Computed values

crystal  symmetry  case  theory  electronic density of states near the Fermi level (within about 0.2 eV) [states/eV per atom]
palladium nickel gallium arsenide PdNiGaAs  Pmn21  (010) surface plane, thickness t = 11.3 Å  LDA  0.486